Calculated properties

InS, sheet, 2L, θ = 180°, S-over-hollow registry | HSE06 hybrid DFT | calculated minimum direct energy gap 2.193 eV
Al2TeSe, sheet, 2L, θ = 180°, Se-over-hollow registry | DFT-LDA | calculated minimum direct energy gap 1.624 eV